With hybrid DFT (HSE06), we obtain for Al substituting for Zn in NaZnP (P63/mmc) (1 in 8) (remark: doubtful: a missing or small moment may come from starting with too little spin, or none) a calculated widest gap near the Fermi level of 1.312 eV, a net spin moment of the cell of 0.000 μB and a largest spin moment on one atom of 0.000 μB. Calculations on a two-dimensional (2D) nanosheet of LaOAt with optPBE-vdW yield an electron affinity of 3.14 eV. Calculations on the (100) facet of ordered Hg₀.₇₅Zn₀.₂₅Se (I-42m) (15.0 Å film) with DFT-LDA (remark: doubtful: it includes the strain energy of another functional's geometry) yield a surface energy of 0.76 J/m². Calculations on the (001) facet of ZnSr (Pnma) (9.3 Å film) with optB88-vdW yield a work function of 2.76 eV. With DFT (r2SCAN), we obtain for the (11-20) facet of CoBaF₆ (R-3m) (10.9 Å film) a largest spin moment on one atom of 3.470 μB. Calculations on an In-on-Ga substitution in GaAu₂PdSc₄ (R-3m) (1 in 4) with WC yield a density of states within about 0.4 eV of the Fermi level of 0.773 states/eV per atom. Calculations on an O-on-N substitution in GaZr₃N (Cmcm) (1 in 6) with r²SCAN+D3(BJ) yield a density of states within about 0.4 eV of the Fermi level of 0.534 states/eV per atom. Calculations on a neutral Zr interstitial in ZrTiCSe (P-6m2) (32-atom cell, from the pure elements) with PET-OMat-S (machine-learned potential) yield a formation energy of 7.11 eV.